First-principles data

Oxygen substituting for arsenic (OAs) in Al2SbAs (P-4m2) (an ordered alloy) was studied in r2SCAN+rVV10, where its distance from the O atom to its nearest neighbour, Al (charge -1) equals 1.84 Å and its displacement of the O atom from the lattice site (charge -1) equals 0.91 Å.